Calculated properties

Crystal & Symmetry & Functional & Elastic constant C44 [GPa] & Poisson's ratio (Hill average) & Longitudinal speed of sound in a polycrystal [km/s] & Transverse speed of sound in a polycrystal [km/s] & Elastic Debye temperature [K] \\
\hline
Hf2Ti3NbN6 & P-6m2 & PET-OMAD-S (machine-learned potential) & 116.8 & 0.265 & 6.968 & 3.939 & 602.1 \\
tetragonal ordered Mg0.4Zn0.6S0.8Se0.2 & I-4m2 & PET-MAD-S 1.6 (machine-learned potential) & 34.60 & 0.320 & 5.353 & 2.757 & 331.0 \\
rhombohedral calcium aluminum bismuth oxide (Ca2AlBiO6) & R3 & MACE-MPA-0 (machine-learned potential) & 49.84 & 0.300 & 6.007 & 3.211 & 451.3 \\
cubic InNiSn intermetallic & F-43m & DFT (PBEsol) & 40.35 & 0.299 & 4.252 & 2.278 & 282.4 \\